Computed values

1. AgCuAl2Se4 in I-42m, Gd on Ag's site: DD-RSH-CAM (remark: 4f levels left out) transition level ε(0/+2) measured from the VBM 1.85 eV, transition level ε(0/+2) measured down from the CBM 0.51 eV
2. α-calcium fluoride, F interstitial: r²SCAN transition level ε(−1/0) measured from the VBM 1.01 eV
3. alpha-quartz silica, Si-site Zr adjacent to a vacancy on the Si sublattice: HSE06 (remark: a lower state of Zr_Si–v_Si(+1) may be missing; Zr_Si–v_Si can rearrange into a lower defect) transition level ε(0/+1) measured from the VBM 1.06 eV, transition level ε(0/+1) measured down from the CBM 6.72 eV
4. chalcopyrite CuBSe₂ in I4̄2d, Se-site As: r2SCAN with HSE06 band edges transition level ε(−1/0) measured from the VBM 0.80 eV, transition level ε(−1/0) measured down from the CBM 1.59 eV
5. orthorhombic CsErZnSe₃ in Cmcm, Er-site Zr: HSE06 (remark: 4f levels left out) transition level ε(0/+1) measured from the VBM 1.99 eV, transition level ε(0/+1) measured down from the CBM 1.05 eV, transition level ε(−1/0) measured from the VBM 2.92 eV, transition level ε(−1/0) measured down from the CBM 0.12 eV
6. orthorhombic Cd₃TeS₂ in Fdd2, Te-site F: r2SCAN+rVV10 with HSE06 band edges transition level ε(−1/+1) measured from the VBM 1.51 eV, transition level ε(−1/+1) measured down from the CBM 0.16 eV
7. orthorhombic C₄H₇ClN₂Na₂O₄S in Imma, vacancy on the N sublattice: DD-RSH-CAM transition level ε(0/+1) measured from the VBM 2.22 eV, transition level ε(0/+1) measured down from the CBM 3.48 eV, transition level ε(−1/0) measured from the VBM 3.91 eV, transition level ε(−1/0) measured down from the CBM 1.79 eV
8. monoclinic YScSe₃ in C2/m, Sc-site Co, 2a (0, 0, 0): HSE06 transition level ε(−1/0) measured from the VBM 0.36 eV, transition level ε(−1/0) measured down from the CBM 1.08 eV
9. orthorhombic perovskite lanthanum indate, vacancy on the In sublattice: HSE06 (remark: further charges may be stable) transition level ε(+1/+3) measured from the VBM 0.57 eV, transition level ε(+1/+3) measured down from the CBM 3.73 eV, transition level ε(−3/+1) measured from the VBM 1.23 eV, transition level ε(−3/+1) measured down from the CBM 3.08 eV
10. Mg4ZrN4 in P-1, interstitial Mg: r2SCAN with HSE06 band edges (remark: further charges may be stable) transition level ε(+1/+2) measured from the VBM 2.08 eV, transition level ε(+1/+2) measured down from the CBM 0.33 eV
11. PdP2 in C2/c, Si on P's site: r2SCAN with HSE06 band edges transition level ε(−1/0) measured from the VBM 0.02 eV, transition level ε(−1/0) measured down from the CBM 0.98 eV
12. m-hafnium oxide, O-site F adjacent to Hf-site La: PBE0 transition level ε(0/+1) measured from the VBM 0.90 eV, transition level ε(−2/0) measured from the VBM 5.96 eV
13. chalcopyrite CdGeAs2 in I-42d, In on Cd's site: r2SCAN+rVV10 with HSE06 band edges transition level ε(0/+1) measured from the VBM 0.52 eV, transition level ε(0/+1) measured down from the CBM 0.00 eV
14. triclinic C₆H₃N₂SBr in P1̄, N-site O, site multiplicity 2, Wyckoff letter i, coordinates 0.31, 0.73, 0.94: r2SCAN+rVV10 with HSE06 band edges (remark: further charges may be stable) transition level ε(0/+1) measured from the VBM 1.03 eV, transition level ε(0/+1) measured down from the CBM 2.21 eV
15. monoclinic Sr₂TiO(PO₄)₂ in Cc, Sr interstitial: r2SCAN with HSE06 band edges (remark: further charges may be stable) transition level ε(+1/+2) measured from the VBM 3.15 eV, transition level ε(+1/+2) measured down from the CBM 1.38 eV
16. ilmenite-type magnesium titanate, Ti-site Nb: HSE06 transition level ε(0/+1) measured from the VBM 4.40 eV, transition level ε(0/+1) measured down from the CBM 0.91 eV, transition level ε(−1/0) measured from the VBM 4.90 eV, transition level ε(−1/0) measured down from the CBM 0.41 eV
17. trigonal Mg₂Al₂S₅ in P3̄m1, vacancy on the Mg sublattice: r2SCAN+rVV10 with HSE06 band edges (remark: further charges may be stable) transition level ε(+2/+3) measured from the VBM 0.06 eV, transition level ε(+2/+3) measured down from the CBM 2.88 eV, transition level ε(0/+2) measured from the VBM 0.57 eV, transition level ε(0/+2) measured down from the CBM 2.37 eV, transition level ε(−2/−1) measured from the VBM 1.31 eV, transition level ε(−2/−1) measured down from the CBM 1.62 eV
18. rhombohedral ZnSnF₆ (zinc hexafluorostannate) in R3̄, Zn antisite on the Sn site: DD-RSH-CAM transition level ε(−2/−1) measured from the VBM 5.35 eV, transition level ε(−2/−1) measured down from the CBM 5.40 eV
19. orthorhombic CdBeS₂ in Pna2₁, S interstitial: HSE06 transition level ε(+1/+2) measured from the VBM 0.57 eV, transition level ε(+1/+2) measured down from the CBM 3.02 eV, transition level ε(0/+1) measured from the VBM 0.64 eV, transition level ε(0/+1) measured down from the CBM 2.96 eV, transition level ε(−2/0) measured from the VBM 3.25 eV, transition level ε(−2/0) measured down from the CBM 0.35 eV
20. monoclinic SrMoO₄ (strontium molybdate) in P2₁/c, O-site N, Wyck. 4e, frac. coords [0.34, 0.6, 0.01]: HSE06 (remark: further charges may be stable) transition level ε(+1/+3) measured from the VBM 1.93 eV, transition level ε(+1/+3) measured down from the CBM 3.81 eV, transition level ε(−1/+1) measured from the VBM 2.51 eV, transition level ε(−1/+1) measured down from the CBM 3.23 eV
21. stannite Cu₂ZnSiTe₄, Cu-site Mg: r2SCAN+rVV10 with HSE06 band edges (remark: further charges may be stable) transition level ε(0/+1) measured from the VBM 1.01 eV, transition level ε(0/+1) measured down from the CBM 0.02 eV
22. monoclinic ordered Hf₀.₅Zr₀.₅O₂ in Pc, Hf-site Sc adjacent to Hf-site Ta, alloy with ordered site occupancy: HSE06 transition level ε(0/+1) measured from the VBM 0.57 eV, transition level ε(0/+1) measured down from the CBM 5.01 eV, transition level ε(−1/0) measured from the VBM 4.81 eV, transition level ε(−1/0) measured down from the CBM 0.77 eV
23. monoclinic GeSiS₃ in P2₁/c, Si interstitial: r2SCAN+rVV10 with HSE06 band edges transition level ε(+2/+3) measured from the VBM 0.06 eV, transition level ε(+2/+3) measured down from the CBM 2.83 eV, transition level ε(0/+2) measured from the VBM 1.14 eV, transition level ε(0/+2) measured down from the CBM 1.76 eV, transition level ε(−1/0) measured from the VBM 1.99 eV, transition level ε(−1/0) measured down from the CBM 0.90 eV
24. rhombohedral aluminum carbide, C-site B, 3a (0, 0, 0): r2SCAN with HSE06 band edges transition level ε(−1/0) measured from the VBM 0.09 eV, transition level ε(−1/0) measured down from the CBM 2.07 eV
25. BaMgAsF in P4/nmm, As vacancy: r2SCAN with HSE06 band edges (remark: further charges may be stable) transition level ε(+1/+2) measured from the VBM 0.55 eV, transition level ε(+1/+2) measured down from the CBM 1.65 eV, transition level ε(0/+1) measured from the VBM 1.94 eV, transition level ε(0/+1) measured down from the CBM 0.26 eV
26. monoclinic DyMoO₄Cl in C2/m, vacancy on the Dy sublattice: HSE06 (remark: 4f levels left out) transition level ε(−2/−1) measured from the VBM 2.15 eV, transition level ε(−2/−1) measured down from the CBM 1.65 eV, transition level ε(−3/−2) measured from the VBM 2.32 eV, transition level ε(−3/−2) measured down from the CBM 1.49 eV
27. monoclinic Cu₂ZnSiS₄ (copper zinc silicon sulfide) in Pc, Zn antisite on the Cu site, 2a (0.25, 0.33, 0.75): r2SCAN with HSE06 band edges (remark: further charges may be stable) transition level ε(−1/+1) measured from the VBM 2.55 eV, transition level ε(−1/+1) measured down from the CBM 0.51 eV
28. triclinic Bi₂₅GaO₃₉ in P1, vacancy on the O sublattice, 1a (0.97, 0.59, 0.1): r2SCAN with HSE06 band edges (remark: further charges may be stable) transition level ε(0/+2) measured from the VBM 2.62 eV, transition level ε(0/+2) measured down from the CBM 0.80 eV
29. monoclinic NaY(PO₄)F in C2/m, vacancy on the Na sublattice: DD-RSH-CAM (remark: further charges may be stable) transition level ε(−1/0) measured from the VBM 2.41 eV, transition level ε(−1/0) measured down from the CBM 7.57 eV
30. CuPt-ordered GaAs₀.₅P₀.₅, vacancy on the As sublattice: DD-RSH-CAM (remark: further charges may be stable) transition level ε(0/+1) measured from the VBM 0.79 eV, transition level ε(0/+1) measured down from the CBM 1.13 eV, transition level ε(−1/0) measured from the VBM 0.85 eV, transition level ε(−1/0) measured down from the CBM 1.07 eV, transition level ε(−2/−1) measured from the VBM 1.60 eV, transition level ε(−2/−1) measured down from the CBM 0.32 eV
31. orthorhombic Sc₂SeS₂ in Immm, Se interstitial: r2SCAN with HSE06 band edges (remark: further charges may be stable) transition level ε(+3/+4) measured from the VBM 0.06 eV, transition level ε(+3/+4) measured down from the CBM 2.07 eV, transition level ε(0/+3) measured from the VBM 0.22 eV, transition level ε(0/+3) measured down from the CBM 1.90 eV, transition level ε(−1/0) measured from the VBM 1.92 eV, transition level ε(−1/0) measured down from the CBM 0.21 eV
32. hexagonal gallium nitride, Ga-site Be adjacent to Ga-site Mn: r²SCAN transition level ε(0/+1) measured from the VBM 0.86 eV, transition level ε(−1/0) measured from the VBM 1.26 eV, transition level ε(−2/−1) measured from the VBM 1.94 eV